AlSrF5 (space group P21/m, no. 11) by r2SCAN → calculated minimum direct energy gap 7.79 eV
Al3Cu2SbTe4 (space group I-4m2, no. 119) by HSE06 → calculated minimum direct energy gap 1.49 eV
CaMg(CO3)2 (space group R32) by HSE06 → calculated minimum direct energy gap 7.34 eV, volumetric mass density 2.79 g cm⁻³, signed distance to the hull of all other phases (positive above) 42 meV atom⁻¹ [experiment: CaMg(CO3)2 (dolomite, R-3): density = 2.8 g/cm³ (specific gravity)]
ReBe4N5 (space group Cc, no. 9) by HSE06 → calculated minimum direct energy gap 2.52 eV